Simulation summary

β-Ga2O3 (space group C2/m), S on O's site, threefold (two octahedral Ga neighbors) O site, charge +2, S relaxed off the site; r²SCAN; shortest S–O distance among the neighbors of S and of its initial site 1.68 Å; stretching constant k(S–O) for the nearest O among atoms neighboring S or its starting site 17.8 eV/Å²; shortest S–Ga distance among the neighbors of S and of its initial site 2.25 Å; stretching constant k(S–Ga) for the nearest Ga among atoms neighboring S or its starting site 9.3 eV/Å²; distance r(S–Ga) to the 2nd nearest of the Ga atoms adjacent to S or to its site before relaxation 2.36 Å; spring constant for stretching between sulfur and the 2nd closest gallium atom adjacent to it or to its initial position 5.9 eV/Å²